Computed values

beta-Ga2O3 (space group #12), Zn at the Ga position complexed with In at the Ga position (ZnGa–InGa), charge 0, spin 1/2, on the Ga site with 4 O at a mean 1.84 Å and the Ga site with 6 O at a mean 2.00 Å, about Cs symmetry, nucleus: O with 1 Zn at 2.02 Å and 2 Ga at 2.05 Å, with the most spin
functional: HSE06
¹⁷O hyperfine coupling (Axx + Ayy + Azz)/3: -51.5 MHz
anisotropic ¹⁷O hyperfine coupling constant b (A∥ = a + 2b): -128 MHz
¹⁷O quadrupolar coupling constant CQ: -13.6 MHz
electric field gradient asymmetry parameter: 0.01
Voronoi spin population of the atom: 0.869 electrons
l = 0 projected spin population in the atom's PAW sphere: 0.013 electrons

interface model of monoclinic HfO2(001) on a-SiO2, Hf atom (bonded to 5 O at 1.96 to 2.17 Å; 6.1 Å from the defect's centre; 1.2 Å into the monoclinic HfO2 from the interface) at an O vacancy with added 2 H (charge +4; 0.5 Å into the amorphous SiO2 from the interface) in a stack
functional: HSE06 ΔSCF
remark: atoms' shifts narrowly missed their lab check; one small model of the interface; atoms move off their sites; the passivant doesn't stay bonded at the defect; the frozen core made Hf's shifts 21% too large in test molecules
Hf 4f binding energy shift with respect to the same atom without the defect: 1.00 eV

orthorhombic antipolar Hf0.75Zr0.25O2 (space group No. 61, Pbca) containing gadolinium on 6.25% of its cation sites and charge-balancing oxygen vacancies on 1.56% of its O sites, 0 GPa, Hf23Zr7Gd2O63 quasirandom supercell, single configuration
functional: r²SCAN+rVV10
remark: not checked against measurements
energy difference from the polar Pca2_1 phase, E − E(Pca2_1): -14.4 meV per formula unit

Si(100)-(2×1), with one H on each dimer atom, reaction Si-H* + InEt3 → Si-InEt2* + C2H6 (ligand exchange on a hydrogen-ended surface), 1.18 nm² cell
functional: HSE06-D3(BJ)//r²SCAN+rVV10
remark: its k-points omit Γ, so the gap may be too wide
calculated gap between the highest occupied and lowest unoccupied levels of the unreacted thin slab (surface states included): 2.12 eV
highest occupied level of the slab relative to the vacuum level before the reaction: -5.50 eV
lowest unoccupied energy level of the starting slab with respect to vacuum: -3.38 eV
calculated band gap of the thin slab at the transition state (surface states included): 2.07 eV
calculated thin-slab band gap including surface states after the reaction and removal of any gaseous product: 2.12 eV
E_HOMO (slab, vs. vacuum, after reaction, any gas product removed): -5.23 eV

gas-phase protolysis ScCp2Cl + HCOOH → Sc(HCOO)CpCl + CpH
functional: ωB97X-D3(BJ)
S(products) − S(reactants) at 298 K and 1 bar: 9.3 J/(mol K)
vibrational zero-point term in ΔrH: -4.3 kJ/mol

amorphous indium zinc oxide with an atomic In:Zn ratio of 1:3, In atom (neighbours O at 2.11, 2.12, 2.13, 2.17 and 2.23 Å; nearest metal In at 3.15 Å; 3.25 Å from the defect) at interstitial H (charge +1; as a hydroxyl; nearest metals Zn at 2.3 Å, Zn at 2.4 Å, In at 2.7 Å, Zn at 2.9 Å and Zn at 3.2 Å)
functional: HSE06 ΔSCF on r²SCAN geometries
remark: not checked against measurements; a learned potential made the glass; includes a lasting rearrangement of the glass; without the cell's charged background, about 0.2 eV higher per unit of positive charge
indium 3d core-level binding energy minus its mean value in the film without defects: 0.03 eV

cubic MgO (space group #225), Pt at the Mg position (PtMg), charge -1, spin 1/2, about D4h symmetry, nucleus: Mg with 6 O at 1.89 to 2.14 Å, 4.34 Å from the atom with the most spin, mean of 2 alike
functional: PBEsol on HSE06 geometries
CQ(²⁵Mg): -14.4 MHz
Voronoi spin population of the atom: -0.001 electrons

hydroxylated monoclinic HfO2(001), with 7.6 bridging OH per nm², C atom (in C3H8HfN; bonded to 2 H, N and C) of the adsorbed product of the step O-H* + (O)2Hf(NEtMe)2* → (O)3Hf(NEtMe)* + HNEtMe (earlier: Hf(NEtMe)4 binds at O-H and loses NEtMe as HNEtMe, then the grafted group loses NEtMe as HNEtMe to another O-H), coverage 0.95 per nm²
functional: HSE06 ΔSCF on r²SCAN+rVV10 geometries
remark: its lab check passed, but had no case like this; the product may have lower forms
BE(C 1s) relative to E_vac of the surface prior to adsorption (single-line experimental calibration): 290.87 eV